Calculated properties

Calculations on the second transition state in the aqueous cleavage of the B-O bond of B(OH)2-OSi(OH)3 (a cluster model of borosilicate glass) by acid hydrolysis with H3O⁺ (4 further explicit waters, etchant at 1 mol/L, associative path; at this point: H transfer) with ωB97M-V/SMD//B3LYP-D4 yield a B-O Wiberg bond order (bond to the leaving group) of 0.62, an intrinsic atomic orbital charge on the central B of 0.92 e and an intrinsic atomic orbital charge on the leaving O of -0.79 e.